Calculated properties

Ag2ZnSnTe4 in I-4, +2.25% biaxial strain in the (001) plane, other dimensions held / PET-OMat-S (machine-learned potential) (remark: without LO-TO splitting) / highest zone-center phonon: 159 cm-1
CaRhSi in P4/nmm / HSE06 (remark: without LO-TO splitting) / highest zone-center phonon: 355 cm-1
Pd2InGa in P4/mmm / HISS (remark: without LO-TO splitting) / highest zone-center phonon: 175 cm-1
Sc2InO in R-3m / HSE06 (remark: without LO-TO splitting) / highest zone-center phonon: 427 cm-1